Simulation summary

In3ScS6 (I41/amd, #141) | G0W0@r2SCAN (with r2SCAN's spin-orbit coupling added) | calculated direct QP gap minus fundamental QP gap (G_0W_0, SOC included) 0.09 eV
AlCdSbTe (R3m, #160) | G0W0@r2SCAN (with r2SCAN's spin-orbit coupling added) | calculated direct QP gap minus fundamental QP gap (G_0W_0, SOC included) 0.00 eV
ZnTe (zinc telluride) | G0W0@r2SCAN (with r2SCAN's spin-orbit coupling added) | calculated direct QP gap minus fundamental QP gap (G_0W_0, SOC included) 0.00 eV
CaSc2O4 (calcium scandate) (Pnma, #62) | G0W0@r2SCAN | calculated direct QP gap minus fundamental QP gap (G_0W_0, SOC included) 0.00 eV
chalcopyrite zinc silicon phosphide | G0W0@r2SCAN (with r2SCAN's spin-orbit coupling added) | calculated direct QP gap minus fundamental QP gap (G_0W_0, SOC included) 0.00 eV
HfBa2O4 (I4/mmm, #139) | G0W0@r2SCAN (with r2SCAN's spin-orbit coupling added) | calculated direct QP gap minus fundamental QP gap (G_0W_0, SOC included) 0.15 eV
orthorhombic bismuth tantalate | G0W0@r2SCAN (with r2SCAN's spin-orbit coupling added) | calculated direct QP gap minus fundamental QP gap (G_0W_0, SOC included) 0.00 eV
CuPt-type GaInP2 | G0W0@r2SCAN (with r2SCAN's spin-orbit coupling added) | calculated direct QP gap minus fundamental QP gap (G_0W_0, SOC included) 0.00 eV
defect chalcopyrite zinc indium telluride | G0W0@r2SCAN (with r2SCAN's spin-orbit coupling added) | calculated direct QP gap minus fundamental QP gap (G_0W_0, SOC included) 0.00 eV
ZrBiO4 (P-1, #2) | G0W0@r2SCAN (with r2SCAN's spin-orbit coupling added) | calculated direct QP gap minus fundamental QP gap (G_0W_0, SOC included) 0.00 eV
InScTe3 (Cmc21, #36) | G0W0@r2SCAN (with r2SCAN's spin-orbit coupling added) | calculated direct QP gap minus fundamental QP gap (G_0W_0, SOC included) 0.10 eV
BeGeAs2 (I-42d, #122) | G0W0@r2SCAN (with r2SCAN's spin-orbit coupling added) | calculated direct QP gap minus fundamental QP gap (G_0W_0, SOC included) 0.37 eV
TiSrTeO6 (P312, #149) | G0W0@r2SCAN (with r2SCAN's spin-orbit coupling added) | calculated direct QP gap minus fundamental QP gap (G_0W_0, SOC included) 0.23 eV